GaAs (gallium(III) arsenide), Be–Sn complex (Be_Ga–Sn_Ga) by HSE06 → binding energy (positive if they attract) (Fermi level at the valence band's top) 0.31 eV, binding energy (positive if they attract) (Fermi level at mid-gap) 0.31 eV, binding energy (positive if they attract) (Fermi level at the conduction band's bottom) 0.31 eV, binding energy (positive if they attract) (between neutral defects) 1.66 eV
zinc-blende SiGe [F-43m], interstitial H next to interstitial O, an ordered alloy by HSE06 (remark: shallow levels aren't counted) → highest stable charge 1 e, lowest stable charge -1 e
Hf6C5O [C2/m] by r2SCAN → volume 12.4 Å³/atom
Os2Al3 [I4/mmm], (103) slab, Al-terminated, with Os beneath by r2SCAN → work function 4.62 eV
kyanite-type Al2GeO5 [P-1], interstitial Al by r²SCAN with HSE06 band edges (remark: further charges may be stable) → transition level above valence band (+3/+2) 2.68 eV, transition level below conduction band (+3/+2) 3.36 eV, transition level above valence band (+2/+1) 3.73 eV, transition level below conduction band (+2/+1) 2.31 eV, transition level above valence band (+1/0) 5.96 eV, transition level below conduction band (+1/0) 0.08 eV
CaCTeO5 [Pbca], neutral O vacancy, 8c site (0.16, 0.5, 0.42), under O-rich conditions by r2SCAN → formation energy 3.06 eV
PbS0.257Te0.743 [Fm-3m], chemically disordered alloy by r²SCAN+rVV10 → formation energy -0.51 eV/atom
Ir (iridium), dilute As impurity by r2SCAN (remark: it replaces Ir) → heat of solution from its element 1.50 eV, heat of solution at saturation 2.34 eV, change of volume 1.3 Å³ per solute atom, strongest binding with a neighbouring vacancy 0.48 eV
NiPtS4 [P2/m] by HSE06 → calculated layer band gap 1.32 eV
2H-tungsten disulphide [P6_3/mmc], B at the S position by r²SCAN+rVV10 with HSE06 band edges → transition level above valence band (0/-1) 0.09 eV, transition level below conduction band (0/-1) 1.48 eV
BaZn2V2O8 [P-3], (10-11) slab, O-terminated, with Zn beneath, from the bulk band edges by HSE06 → ionization potential 7.84 eV
alpha-selenium(IV) oxide, (100) slab, O-terminated, with SeO2 beneath by r²SCAN+rVV10 → outer atoms move out from slab middle (O) 0.12 Å
ZrIn2 [I4_1/amd], In_Zr + Zr_In antisite pair, charge: 0 by r2SCAN → energy to exchange two nearby atoms 1.66 eV
CuAlTe2 [I-42d], interstitial Te, in the growth that favours it most by r²SCAN+rVV10 with HSE06 band edges → formation energy with Fermi level at valence band top (charge +2) 2.68 eV, formation energy with Fermi level at valence band top (charge +1) 2.61 eV, formation energy with Fermi level at valence band top (charge 0) 2.69 eV, formation energy with Fermi level at valence band top (charge -1) 4.18 eV, formation energy with Fermi level at valence band top (charge -2) 6.04 eV
t-zirconium oxide, Pt at an interstitial site by r²SCAN with HSE06 band edges (remark: further charges may be stable) → emission width at 300 K (electron capture at charge +4) 0.81 eV
Al2O3 (aluminium oxide) [Pbcn], Dy at the Al position by r²SCAN with HSE06 band edges → unpaired electrons outside 4f shells (charge +1) 1, unpaired electrons outside 4f shells (charge 0) 0.00
cubic yttrium(III) oxide [Ia-3], Al–Ca complex (Al_Y–Ca_Y) by HSE06 → binding energy (positive if they attract) (Al_Y(+1) + Ca_Y(-1) → Al_Y–Ca_Y(0)) 0.50 eV, binding energy (positive if they attract) (Al_Y(0) + Ca_Y(-1) → Al_Y–Ca_Y(-1)) 0.11 eV
3C-SiC [F-43m], C on Si's site next to C on Si's site by HSE06 → binding energy (positive if they attract) (Fermi level at the valence band's top) 0.41 eV, binding energy (positive if they attract) (Fermi level at mid-gap) -0.06 eV, binding energy (positive if they attract) (Fermi level at the conduction band's bottom) -0.06 eV, binding energy (positive if they attract) (between neutral defects) -0.06 eV
Ca2ScTaO6 [P2_1/m], (10-1) slab, CaO2-terminated, with Ca beneath, from the bulk band edges by HSE06 → ionization potential 6.06 eV
Ca2NiN2 [I4/mmm], (110) slab, Ca2NiN2-terminated, with Ca2NiN2 beneath, from the bulk band edges by HSE06 → electron affinity 2.12 eV
UAsTe [I4/mmm], (001) slab, Te-terminated, with U beneath by r2SCAN → outer atoms move out from slab middle (Te) -0.03 Å
SmCuSi [P6_3/mmc], (10-12) slab, CuSi-terminated, with 2 Sm beneath by r2SCAN → tensile surface stress averaged over directions 0.6 N/m
chalcopyrite copper gallium telluride, (101) slab, Te-terminated, with Ga beneath, from the bulk band edges by r²SCAN+rVV10 → electron affinity 4.03 eV
BaBi2O6 [P-31m], Co at the Bi position by r²SCAN with HSE06 band edges (remark: further charges may be stable) → zero phonon line (electron capture at charge +1) 1.65 eV, relaxation energy (electron capture at charge +1) 0.60 eV, mean phonon energy (electron capture at charge +1) 55 meV, lower bound on the Huang Rhys factor (electron capture at charge +1) 11.0, classical barrier to nonradiative capture (electron capture at charge +1) 0.46 eV, emission peak if radiative (electron capture at charge +1) 1.05 eV
Ba2TmNbO6 [Fm-3m], Ti on Nb's site by HSE06 (remark: 4f levels left out) → transition level above valence band (+1/-1) 0.94 eV, transition level below conduction band (+1/-1) 3.56 eV
Li3BO3 [P21/c], Si on B's site, in the growth that favours it most by r²SCAN with HSE06 band edges → formation energy with Fermi level in mid gap 1.06 eV
2H-molybdenum(IV) sulfide, P–vacancy complex (P_S–V_Mo) by r2SCAN (remark: P_S–v_Mo can rearrange into a lower defect) → binding energy (positive if they attract) (P_S(-1) + v_Mo(-1) → P_S–v_Mo(-2)) 0.80 eV
fergusonite LuNbO4 [C2/c], Lu on Nb's site by r²SCAN with HSE06 band edges (remark: further charges may be stable) → emission width at 300 K (electron capture at charge -1) 0.63 eV
InP (indium(III) phosphide), P–Zn complex (P_In–Zn_In) by HSE06 → transition level above valence band (+1/0) 1.22 eV, transition level below conduction band (+1/0) 0.13 eV, transition level above valence band (0/-1) 1.34 eV, transition level below conduction band (0/-1) 0.01 eV
wolframite-type scandium tantalate, interstitial O by r²SCAN with HSE06 band edges → zero phonon line (hole capture at charge -1) 2.97 eV, relaxation energy (hole capture at charge -1) 2.15 eV
TiV3O8 [Cm], (001) slab, O-terminated, with O, VO and Ti beneath by r2SCAN → work function 4.75 eV
ScCoB4 [Pbam], neutral Co vacancy, Co-rich regime by r2SCAN → unrelaxed formation energy 2.53 eV, change of net moment 0.0 μB